DFT results

Formula & Symmetry & Case & Functional & Remark & Result \\
\hline
Pd13Pt3 & Amm2 & neutral He_i defect, 32-atom cell, Pd-rich & hybrid DFT (HSE06) & doubtful: it includes the strain energy of another functional's geometry & defect formation energy 3.5 eV \\
famatinite Cu3SbS4 & I-42m & Pb substituting for Cu (site 2 of 2), 1 in 12 & HISS & doubtful: a missing or small moment may come from starting with too little spin, or none & density of states within about 0.4 eV of the Fermi level 0.181 states/eV per atom \\